{"compound": "HfSe3", "space_group": "P21/m", "system": "(100) surface, ending in Se over Se and Hf", "method": "r2SCAN+rVV10", "isotropic surface stress f (tensile positive) [N/m]": 0.1}
{"compound": "Bi2La6Sb3Se", "space_group": "C2/m", "system": "(11-2) slab, top layer Bi2La6Sb3Se, then Bi2La6Sb3Se", "method": "r2SCAN+rVV10", "isotropic surface stress f (tensile positive) [N/m]": 0.9}
{"compound": "BaSb3", "space_group": "C2/m", "system": "(001) surface, ending in Ba over Sb", "method": "r2SCAN+rVV10", "isotropic surface stress f (tensile positive) [N/m]": -0.1}
{"compound": "trinickel phosphide", "space_group": "Cmcm", "system": "(001) slab, top layer Ni, then NiP", "method": "r2SCAN", "isotropic surface stress f (tensile positive) [N/m]": 2.5}
{"compound": "Ag2NdGe2", "space_group": "I4/mmm", "system": "(101) slab, top layer a half-occupied layer of Nd, then Ag", "method": "r2SCAN", "isotropic surface stress f (tensile positive) [N/m]": 0.4}
{"compound": "Ru4Y3Ge13", "space_group": "Pm-3n", "system": "(110) slab, top layer a half-occupied layer of Ru2Ge, then 3 Ge", "method": "r2SCAN", "isotropic surface stress f (tensile positive) [N/m]": 0.4}
{"compound": "CuMgAs", "space_group": "P4/nmm", "system": "(001) slab, top layer Mg, then As", "method": "r2SCAN", "isotropic surface stress f (tensile positive) [N/m]": 1.6}
{"compound": "CrCoSi", "space_group": "Pnma", "system": "(001) surface, ending in Cr over Si", "method": "r2SCAN", "isotropic surface stress f (tensile positive) [N/m]": -0.3}